{"compound": "CaCoAgSi2", "space_group": "I-4m2, No. 119", "method": "DFT-r2SCAN", "formation energy [eV per atom]": -0.30}
{"compound": "Pb3SnSe4", "space_group": "I4/mmm, No. 139", "method": "TM", "formation energy [eV per atom]": -0.53}
{"compound": "Ba2Ag2SnSe4S", "space_group": "Cm, No. 8", "method": "PET-OMAD-S (machine-learned potential)", "formation energy [eV per atom]": -0.96}
{"compound": "HfCo5", "space_group": "Cmmm, No. 65", "method": "DFT-r2SCAN", "formation energy [eV per atom]": -0.08}
{"compound": "CaCdCu4O6", "space_group": "Pmm2, No. 25", "method": "DFT-PBEsol", "formation energy [eV per atom]": -1.07}
{"compound": "Ti3Co2Cu", "space_group": "P-3m1, No. 164", "method": "DFT-r2SCAN", "formation energy [eV per atom]": -0.29}
{"compound": "Pt2Ni9Ge", "space_group": "I4/mmm", "system": "I4/mmm order with 56% unlike pairs", "method": "DFT-PBEsol", "formation energy [eV per atom]": -0.14}
{"compound": "Ag13In3", "space_group": "Amm2, No. 38", "method": "BEEF-vdW", "formation energy [eV per atom]": -0.01}